crystal	system	method	remark	lowest eigenvalue of ε(0)	middle principal value of the diagonalised static permittivity tensor	static dielectric constant εs (largest principal component)
Sn-alloyed BaZrO3 perovskite with 2 Sn on the Zr sublattice per 8 formula units	one quasi-random cell, stress-free, space group Cmcm, pseudocubic axes a ≤ b ≤ c, single domain at 0 K and fixed strain	DFT-LDA	the same calculation in r2SCAN+rVV10 missed its lab check	33.4	36.8	40.2
rutile TiO2 with 1 Lu for Ti and 1 F for O in 16 formula units	lowest arrangement found, stress-free, space group Cm, the ideal rutile cell's axes a ≤ b, single domain at 0 K and fixed strain	r2SCAN+rVV10 with PBEsol's Born charges and ε∞	this method missed its lab check; the rutile cell can't hold a distortion that may lower it; a very soft mode makes the permittivity uncertain along one axis; functionals disagree over twofold along one direction; the cell is polar, so this may be a frozen ferroelectric's response; undoped rutile TiO2 comes out much too soft	263	408	1020
perovskite BaZrO3 with 1 Ce for Zr in 8 formula units	stress-free, space group R-3, pseudocubic axes a ≤ b ≤ c, single domain at 0 K and fixed strain	DFT-LDA	the same calculation in r2SCAN+rVV10 missed its lab check	42.4	42.4	65.6
BaTiO3 perovskite (2 N_O + 1 O vacancy per 8 f.u.)	lowest-energy configuration found, zero stress, space group P1, pseudocubic axes a ≤ b ≤ c, single-domain response at 0 K and constant strain	r2SCAN+rVV10 with PBEsol's Born charges and ε∞	this method missed its lab check; functionals disagree over twofold along one direction; the cell is polar, so this may be a frozen ferroelectric's response	28.7	43.7	191